Within harmonic transition-state theory on optB88-vdW//rev-vdW-DF2, COH(ads) → CO(ads) + H(ads) on the Ru(0001) surface (remark: the same calculation in rev-vdW-DF2 missed its lab check on barriers) is found to have a log10 k_fwd (s⁻¹) at 200 °C of 3.3, a log10 k_fwd (s⁻¹) at 300 °C of 4.9, a log10 k_fwd (s⁻¹) at 400 °C of 6.1 and a log10(k_rev/s⁻¹) at 300 °C, per site at unit coverages of -3.1.
An O atom (bonded to 1 In, 1 Ga and 2 Zn; 3.27 Å from the defect) at interstitial H (charge -1; as H on metal; nearest metals In at 1.9 Å, In at 1.9 Å, Ga at 2.8 Å, Ga at 2.8 Å and Zn at 3.2 Å) in amorphous InGaZnO4 was studied in HSE06 on r2SCAN geometries (remark: such values missed their lab check; a learned potential made the glass; usually not the lowest form at this charge; includes a lasting rearrangement of the glass), where its electric quadrupole coupling constant C_Q of the O-17 nucleus equals 4.69 MHz.
Within DD-RSH-CAM, Ta at an interstitial site in hafnium(IV) oxide (HfO₂) (Pca2₁) is found to have a shortest Ta–O bond length, q = +5 of 1.89 Å, a shortest Ta–O bond length, q = +4 of 1.92 Å, a shortest Ta–O bond length, q = +3 of 1.97 Å, a shortest Ta–O bond length, q = +2 of 2.03 Å, a shortest Ta–O bond length, q = +1 of 2.09 Å and a shortest Ta–O bond length, q = -1 of 2.13 Å.
Within r2SCAN with half a core hole, an O atom (neighbours Ga at 1.84 Å (which has 4 O), Zn at 1.92 Å (5 O), Zn at 1.95 Å (4 O)) in In-Ga-Zn oxide (amorphous, 1:1:4 metal atomic ratio) (defect-free, melt-quenched sample 3, broadened by 1 eV, energy scale aligned to the experimental peak of ZnO) (remark: not checked against measurements; a learned potential made the glass) is found to have an O K-edge XANES peak height (absolute cross section, peak 1 of 3) of 1.01 Mb, a maximum cross-section σ_max of O K-edge absorption peak 2 of 3 of 1.00 Mb and a photoabsorption cross-section σ at the 3rd of 3 O K-edge peaks of 0.50 Mb.
Within HSE06 on r2SCAN+rVV10 geometries, 2H-MoTe₂ (P63/mmc) doped on the Mo site to Ta/(Ta + Mo) = 12.5% (1.6×10²¹ cm⁻³) (bulk layered material, ordered neutral dopants, lattice constants fixed at pristine r2SCAN+rVV10 values, SOC neglected) (remark: this method missed its lab check) is found to have a calculated ΔE_g on doping (host-like band edges) of -0.091 eV.
Within B3LYP-D4/C-PCM, the third intermediate in the aqueous cleavage of the Zr-O bond of Zr(OH)3-OZr(OH)3 (a cluster model of ZrO2) by two HF (3 further explicit waters, etchant at 1 mol/L, its parts already together, a path on which the metal first binds the new group; at this point: with the bond whole and a new group other than water on the metal) is found to have a distance between the central Zr and the leaving O of 2.502 Å.
Within ωB97X-D3(BJ), gaseous Rh(iPr-amd)⁻ (quartet, anion of: (N,N'-diisopropylacetamidinato)rhodium) (remark: a ground state's spin is unsure) is found to have a Rh partial atomic charge (Hirshfeld) of -0.38 e, a Hirshfeld charge on the N,N'-diisopropylacetamidinato ligand of -0.62 e, a spin population (Hirshfeld) of the rhodium atom of 2.77 and a Hirshfeld spin population on the N,N'-diisopropylacetamidinato ligand of 0.22.
a free pair of neutral krypton and hafnium atoms (lowest state found, impact parameter b = 0, vs. E_cm) was studied in scalar-relativistic MP2 (remark: not checked against measurements), where its minimum interatomic separation R_min in a collision at 300 eV equals 0.924 Å and its minimum interatomic separation R_min in a collision at 1000 eV equals 0.680 Å.
An O atom (bonded to 2 In and 2 Zn; 3.94 Å from the defect) at an O vacancy holding two H (charge 0; as two H on metals; the missing O was bonded to 3 In and 1 Zn; nearest metals Zn at 2.1 Å, In at 2.2 Å, In at 2.3 Å, In at 2.5 Å and Zn at 3.1 Å) in amorphous In-Ga-Zn oxide (In:Ga:Zn = 4:2:3) was studied in HSE06 on r2SCAN geometries (remark: such values missed their lab check; a learned potential made the glass), where its electric quadrupole coupling constant C_Q of the O-17 nucleus equals -2.17 MHz.
Within r2SCAN + spin-orbit coupling + Boltzmann transport with a constant mean free path, D019 ZrNi3 (P63/mmc) (r2SCAN structure) (remark: not checked against measurements) is found to have a transverse Lorentz-force magnetoresistance Δρ/ρ (mean over three axes, B × MFP = 100 T nm) of 1.9 %, a transverse Lorentz-force magnetoresistance Δρ/ρ (mean over three axes, B × MFP = 1000 T nm) of 60 %, a longitudinal orbital MR (three-axis average, field × mean free path = 100 T nm) of 0.54 % and a longitudinal orbital MR (three-axis average, field × mean free path = 1000 T nm) of 11 %.
the gas-phase ion-pair formation e⁻ + Hf(NH2)(NMe2) → Hf(NH2)⁺ + NMe2⁻ + e⁻ was studied in r2SCAN-D4//ωB97X-D3(BJ) (remark: not checked against measurements), where its thermochemical threshold at 0 K equals 9.48 eV.
Within PBE0-D3(BJ)//ωB97X-D3(BJ), the reaction VOCl₂(g) + e⁻ → VOCl⁺(g) + Cl(g) + 2e⁻ (remark: not checked against measurements) is found to have a thermochemical threshold at 0 K of 12.85 eV.
Within LAK on r2SCAN geometries, a Ga atom (bonded to 6 O; 3.63 Å from the defect) at an O vacancy holding one H (charge +1; as H on metal; the missing O was bonded to 1 In and 3 Ga; nearest metals Ga at 2.0 Å, In at 2.3 Å, Ga at 2.4 Å, Ga at 2.9 Å and In at 3.6 Å) in amorphous In-Ga oxide (In:Ga = 1:5) (remark: such values missed their lab check; a learned potential made the glass) is found to have a ⁷¹Ga quadrupole coupling C_Q (eQV_zz/h) of 12.8 MHz.
Within r²SCAN, interstitial N next to interstitial N in wurtzite AlN (P63mc) (charge 0, atom: N with 2 N at 1.26 to 1.39 Å and 2 Al at 1.81 to 2.28 Å, part of the defect) is found to have a ground-state q_Bader(N) of -0.58 e and a Bader charge difference Δq of N (defective minus pristine crystal) of 1.82 e.
EtSH adsorbed on bare monoclinic ZrO2(-111) (coverage 0.75 per nm², intact) was studied in RPA@PBEsol//r2SCAN+rVV10 (remark: not checked against measurements), where its adsorption energy, negative when adsorption is favourable equals -0.90 eV.
Within r²SCAN, GB diffusion of Ge in fcc Au, Σ9 (221)[1-10] symmetric tilt boundary (remark: this method missed its lab check; may depend on the cell's width) is found to have a migration energy of the Ge interstitial or interstitialcy along [11-4] of 0.78 eV.